Formula & System & Theory & Remark & Result \\
\hline
amorphous Al2O3 with 7.2 OH per nm² & reaction O-H* + Mo(NMe2)4 → O-Mo(NMe2)3* + HNMe2 (Mo(NMe2)4 = tetrakis(dimethylamido)molybdenum) at a full inhibitor layer of acetylacetone (enol) (bound by Hacac + OH* → C5H7O2* + H2O; 3.6 per nm²), less one molecule per cell,, 1.11 nm² cell & optB88-vdW//r2SCAN+rVV10 & not checked against measurements; one patch of a glass that a learned potential made; the slab has a lower form & transition-state energy relative to the separated reactants 1.25 eV; barrier height measured from the adsorbed state 2.29 eV; ΔE‡ shift of the TS level by the inhibitor (inhibited − uninhibited, best site on each) 2.48 eV; ΔE$_{r}$ for forming the adsorbed products from the non-interacting reactants 0.66 eV; ΔE$_{rxn}$ (separated reactants → separated products) 0.97 eV \\
Cu(111) (clean surface) & reaction HfCp(NMe2)3 → C11H22HfN3* + H* (by C-H scission; HfCp(NMe2)3 = (cyclopentadienyl)tris(dimethylamido)hafnium) at a full inhibitor layer of 1,3-dimethylimidazol-2-ylidene (bound by IMe → C5H7N2* + ½ H2; 3.4 per nm²), supercell area of 1.48 nm² & rev-vdW-DF2//r2SCAN+rVV10 & not checked against measurements; the inhibitors move aside, over an unknown barrier & transition-state energy relative to the separated reactants 1.29 eV; barrier height measured from the adsorbed state 1.99 eV; ΔE‡ shift of the TS level by the inhibitor (inhibited − uninhibited, best site on each) 1.63 eV \\
non-crystalline SiCN hydrogenated to 39 at.% H (cell formula Si$_{36}$N$_{22}$C$_{28}$H$_{54}$) & reaction Si-CH3 + NH3 → Si-NH2 + CH4 of one molecule with one Si-CH3 bond, one bond chosen as representative, 1.87 Å long, coordination 2 N + 2 C at the attacked Si and 3 H + 1 Si at the leaving C, angles to the bond at that C 107°, 111°, 115° & r2SCAN on r2SCAN+rVV10 geometries & barely checked against measurements; the glass is a bond-switching model; probably about 0.2 eV too low, to judge by coupled cluster on molecules & barrier height ΔE‡ relative to the infinitely separated molecule and glass 2.51 eV \\
bare a-HfO$_{2}$ & reaction HfCl4 → HfCl3* + Cl* at a full inhibitor layer of (dimethylamino)trimethylsilane (bound by SiMe3(NMe2) → SiC3H9* + C2H6N*; 0.8 per nm²), supercell area of 1.19 nm² & rev-vdW-DF2//r2SCAN+rVV10 & not checked against measurements; from a constrained structure, not a true saddle; one patch of a glass that a learned potential made & transition-state energy relative to the separated reactants -2.54 eV; barrier height measured from the adsorbed state 0.07 eV; ΔE‡ shift of the TS level by the inhibitor (inhibited − uninhibited, best site on each) 0.60 eV \\
Ru(0001) (clean surface) & reaction Ru(tmm)(CO)3 → Ru(tmm)(CO)2* + CO* (Ru(tmm)(CO)3 = tricarbonyl(trimethylenemethane)ruthenium) at a full inhibitor layer of butanal (bound by butanal → C4H7O* + ½ H2; 3.8 per nm²), supercell area of 1.57 nm² & r2SCAN+rVV10 & not checked against measurements; the inhibitors move aside, over an unknown barrier; the top may be a constrained point on the way into the layer & transition-state energy relative to the separated reactants 1.50 eV; ΔE‡ shift of the TS level by the inhibitor (inhibited − uninhibited, best site on each) 5.44 eV \\
bare TiN(100) & reaction RuO4 → RuO3* + O* at a full inhibitor layer of N,N-dimethylaniline (bound by PhNMe2 → C8H10N* + ½ H2; 2.2 per nm²), less one molecule per cell,, 1.78 nm² cell & optB88-vdW//r2SCAN+rVV10 & not checked against measurements; from a constrained structure, not a true saddle; its electronic state is in doubt & transition-state energy relative to the separated reactants -7.67 eV; ΔE‡ shift of the TS level by the inhibitor (inhibited − uninhibited, best site on each) -1.60 eV \\
model SiOCH: methylated a-SiO$_{2}$, 2.8 Si-CH$_{3}$ nm⁻², 1.4 OH nm⁻² & reaction CoCp(CO)2 → Co(C5H5)(CO)* + CO (CoCp(CO)2 = dicarbonyl(cyclopentadienyl)cobalt) at a full inhibitor layer of bis(dimethylamino)dimethylsilane (bound by SiMe2(NMe2)2 + H* → SiC4H12N* + C2H7N; 0.7 per nm²), supercell area of 1.45 nm² & r2SCAN+rVV10 & not checked against measurements; one patch of a glass that a learned potential made; the slab may have a lower form & transition-state energy relative to the separated reactants 1.96 eV; barrier height measured from the adsorbed state 2.53 eV; ΔE‡ shift of the TS level by the inhibitor (inhibited − uninhibited, best site on each) 0.75 eV; ΔE$_{r}$ for forming the adsorbed products from the non-interacting reactants 1.81 eV; ΔE$_{rxn}$ (separated reactants → separated products) 1.96 eV \\
clean Si(001)-2×1 with rebonded SB steps & reaction AsH2C(CH3)3(g) → AsHC(CH3)3* + H* (dissociative adsorption) at two neighbouring rebonded atoms at a step's foot (bare Si and bare Si), 4.73 nm² cell & r2SCAN+rVV10 & this method missed its lab check on barriers; the steps were kept buckled, though a level form with spins is lower in some methods & transition-state energy relative to the separated reactants -1.41 eV \\
bare W(110) & reaction HfCp(NMe2)3 → Hf(C5H5)(NMe2)2* + NMe2* (HfCp(NMe2)3 = (cyclopentadienyl)tris(dimethylamido)hafnium) at a full inhibitor layer of hexanethiol (bound by HexSH → C6H13S* + ½ H2; 6.1 per nm²), 1.48 nm² cell & r2SCAN+rVV10 & not checked against measurements; a structure isn't fully relaxed; a surface atom is drawn up, over an unknown barrier; from a constrained structure, not a true saddle & transition-state energy relative to the separated reactants 10.53 eV; barrier height measured from the adsorbed state 10.97 eV; ΔE‡ shift of the TS level by the inhibitor (inhibited − uninhibited, best site on each) 13.50 eV \\
amorphous Si3N4 with 4.3 NH2 and 4.3 NH per nm² & reaction N-H* + Ru(EtCp)2 → N-Ru(EtCp)* + EtCpH (Ru(EtCp)2 = bis(ethylcyclopentadienyl)ruthenium) at a full inhibitor layer of acetylacetone (enol) (bound by Hacac + NH2* → C5H7O2* + NH3; 3.4 per nm²), less one molecule per cell,, 1.16 nm² cell & rev-vdW-DF2//r2SCAN+rVV10 & not checked against measurements; its edge-sharing tetrahedra may be unusually reactive; one patch of a glass that a learned potential made; the slab has a lower form & transition-state energy relative to the separated reactants 2.62 eV; barrier height measured from the adsorbed state 3.38 eV; ΔE‡ shift of the TS level by the inhibitor (inhibited − uninhibited, best site on each) 1.00 eV; ΔE$_{r}$ for forming the adsorbed products from the non-interacting reactants 1.92 eV; ΔE$_{rxn}$ (separated reactants → separated products) 2.53 eV \\
Mo(110) (clean surface) & reaction Mo(cht)(CO)3 → Mo(cht)(CO)2* + CO* (Mo(cht)(CO)3 = tricarbonyl(cycloheptatriene)molybdenum) at a full inhibitor layer of butylphosphonic acid (bound by BuPO3H2 → PC4H10O3* + ½ H2; 5.9 per nm²), supercell area of 1.54 nm² & rev-vdW-DF2//r2SCAN+rVV10 & not checked against measurements; a structure isn't fully relaxed; a surface atom is drawn up, over an unknown barrier; from a constrained structure, not a true saddle & transition-state energy relative to the separated reactants 5.60 eV; barrier height measured from the adsorbed state 6.03 eV; ΔE‡ shift of the TS level by the inhibitor (inhibited − uninhibited, best site on each) 10.54 eV \\
H-free amorphous silicon oxycarbide with 9 at.% C (Si$_{42}$C$_{10}$O$_{64}$ model) & reaction Si-C + H2O → Si-OH + H-C of one molecule with one Si-C bond, lowest value found among bonds of this type & r2SCAN on r2SCAN+rVV10 geometries & barely checked against measurements; the glass is a bond-switching model; probably about 0.2 eV too low, to judge by coupled cluster on molecules & barrier height ΔE‡ relative to the infinitely separated molecule and glass 0.52 eV \\
wurtzite CoO(0001) with 5.7 bridging OH per nm² (a model of cobalt's native oxide) & reaction MoCl5 → MoCl4* + Cl* at a full inhibitor layer of aniline (bound by aniline + OH* → C6H6N* + H2O; 3.6 per nm²), 1.40 nm² cell & HSE06-D3(BJ)//r2SCAN+rVV10 & not checked against measurements; its electronic state is in doubt; the top may be a constrained point on the way into the layer & transition-state energy relative to the separated reactants -1.19 eV; ΔE‡ shift of the TS level by the inhibitor (inhibited − uninhibited, best site on each) 3.04 eV \\
amorphous Hf2Si2O5N2 & reaction Si-O + H2O → Si-OH + H-O of one molecule with one Si-O bond, lowest found in a search over such bonds & PBE0-D3(BJ) on r2SCAN+rVV10 geometries & barely checked against measurements; a learned potential made the glass; probably about 0.2 eV too low, to judge by coupled cluster on molecules; the search is unsure in glasses with a metal; the attacked bond doesn't fully break & barrier height ΔE‡ relative to the infinitely separated molecule and glass -0.04 eV \\
amorphous ZrSiO4 & reaction Si-O + H2O → Si-OH + H-O of one molecule with one Si-O bond, lowest found in a search over such bonds & r2SCAN on r2SCAN+rVV10 geometries & barely checked against measurements; a learned potential made the glass; probably about 0.2 eV too low, to judge by coupled cluster on molecules; the search is unsure in glasses with a metal & barrier height ΔE‡ relative to the infinitely separated molecule and glass 0.18 eV \\
porous organosilicate glass (SiCOH) with two methyl groups to three Si (modelled as Si27C18O45H54) & reaction Si-CH3 + H2 → Si-H + CH4 of one molecule with one Si-CH3 bond, mean over 3 typical bonds & PBE0-D3(BJ) on r2SCAN+rVV10 geometries & barely checked against measurements; the glass is a bond-switching model; probably about 0.2 eV too low, to judge by coupled cluster on molecules & barrier height ΔE‡ relative to the infinitely separated molecule and glass 2.99 eV; barrier to reaction from the molecule's energetically most favourable state beside the bond 3.08 eV \\